[scalar-relativistic Hartree-Fock] an isolated pair of neutral Cl and Xe atoms, lowest electronic state found, head-on collision, by centre-of-mass energy (remark: not checked against measurements): classical turning point at 1000 eV = 0.596 Å, classical turning point at 3000 eV = 0.4002 Å
[LAK + Landauer transport] Σ41 (443)[1-10] symmetric tilt grain boundary in CsCl-type IrAl (remark: the same calculation in r2SCAN missed its lab check on pure metals' clean boundaries; may depend on the cell's size; may not be converged): specific resistance (resistance × area) = 10.3 fΩ m², average electron reflection coefficient = 74.5 %, conductance per area from the Landauer formula = 0.07201 ×10¹⁵ S/m²
[ωB97M-V//ωB97X-D3(BJ)] gas-phase electron-impact dissociative ionization e + TeBr3 → TeBr2⁺ + Br + 2e (remark: not checked against measurements): reaction threshold energy from thermochemistry at 0 K = 9.53 eV
[r2SCAN+rVV10//rev-vdW-DF2] CH3CH2CH2* → CH3CHCH2* + H* on the Mo/N-terminated β-Mo2N(001) surface (remark: not checked against measurements): reaction energy at infinite separation of the adsorbed species = -0.39 eV
[r²SCAN] H2O impurity (one molecule, intact or as two OH) in underdense amorphous InGaZnO4 (5.53 g/cm³), charge 0, as two hydroxyls, with O bonded to Ga at 1.94 Å, In at 2.27 Å, and O bonded to Zn at 1.94 Å, In at 2.09 Å (remark: a learned potential made the glass): highest harmonic LVM wavenumber of the defect in a rigid host = 3610 1/cm, ⟨q_Bader⟩ of those O atoms = -1.28 e
[HSE06] regular O site near the interface between amorphous InGaZnO4 and amorphous SiO2 on top of it, 0.3 Å into the amorphous SiO2 from interface 1, total charge +1, reaction: O-H → H on another O, sought towards the channel's middle (remark: one path at one site in one model; not checked against measurements): barrier for the forward reaction = 0.47 eV, ETS − EFS = 0.95 eV, energy of reaction (final minus initial state) = -0.48 eV
[r2SCAN+rVV10//rev-vdW-DF2] an adlayer of C2H5 on Ir(111), 1.03 nm² cell: ΔEf per adsorbate at 1.0 nm^-2 vs. CH4(g) and H2(g), mean = 0.78 eV, ΔEf per adsorbate at 1.9 nm^-2 vs. CH4(g) and H2(g), mean = 0.78 eV, ΔEf per adsorbate at 2.9 nm^-2 vs. CH4(g) and H2(g), mean = 0.78 eV, ΔEf per adsorbate at 3.9 nm^-2 vs. CH4(g) and H2(g), mean = 0.78 eV, ΔEf per adsorbate at 4.8 nm^-2 vs. CH4(g) and H2(g), mean = 0.85 eV, ΔEf per adsorbate at 5.8 nm^-2 vs. CH4(g) and H2(g), mean = 0.94 eV
[r2SCAN+rVV10] layered h-AlN (constrained flat) with 6.25 cat.% Zn and charge-compensating nitrogen vacancies (2.08% of N sites), stress-free, Al45Zn3N47 SQS supercell, one configuration (remark: not checked against measurements): a lattice parameter = 3.306 Å, cell length c = 4.154 Å
[rev-vdW-DF2//r2SCAN+rVV10] ZnEt2 adsorbed on bare α-Al2O3(0001), coverage 0.73 per nm², reacted: split into ZnC2H5 (on O) and C2H5 (on Al), 1 Zn-C bond opened (remark: not checked against measurements; other products may be lower): reactive adsorption energy E_ads vs. gas-phase adsorbate (more negative = stronger binding) = -2.16 eV
[PBEsol (partly with r2SCAN force constants) + T-matrix and Boltzmann transport] zinc-blende GeSi (F-43m), beryllium atom occupying a silicon lattice site, ordered host, 1×10²⁰ defects per cm³ in charge state -2, excluding free-carrier scattering (remark: the same calculation in r2SCAN missed its lab check on dopants that give free carriers; the change in the bonds probably reaches beyond the atoms calculated; the real, disordered material conducts heat much less well): lattice thermal conductivity (T = 300 K, boundary mean free path Λb = 20 nm) = 8.68 W/(m K), lattice thermal conductivity (T = 300 K, boundary mean free path Λb = 100 nm) = 21.2 W/(m K), lattice thermal conductivity (T = 300 K, boundary mean free path Λb = 1000 nm) = 46.0 W/(m K)
[HSE06] wurtzite-type Al0.75Sc0.25N with magnesium substituted on 2.08% and silicon on 2.08% of the cation sites, stress-free, Al34Sc12SiMgN48 SQS supercell, one configuration (remark: this method missed its lab check): calculated E_gap (counting any defect levels) = 4.80 eV
[rev-vdW-DF2//r2SCAN+rVV10] initially bare bixbyite Y2O3(111), after replacing 3.1 O per nm² by 2 Cl each, 1.94 nm² cell (remark: a rebuilt layer, which a real surface needn't reach): shift of the vacuum level from the unmodified surface, relative to the potential deep in the slab = 1.38 eV